According to PET-MAD (a learned potential, grain ang: 20, relaxed ang: 15), a (10-14) ruthenium grain boundary in its second structural form has a boundary energy of 1.57 J/m² and an excess volume of 0.245 Å.
At the r2SCAN (our DFT code, on a learned potential's structure, coarse mesh) level, a Σ5 (100) twist grain boundary in Cu (structure 2) shows a boundary energy of 1.11 J/m².
At the r2SCAN (VASP, on a learned potential's structure, coarse mesh) level, a Σ5 CSL boundary in Mo with a (310) boundary plane shows a boundary energy of 1.82 J/m².
At the r2SCAN level, a Σ5 CSL boundary in W with a (310) boundary plane shows a boundary energy of 2.39 J/m², an excess volume of 0.315 Å and a specific resistance of 1.072 fΩ m².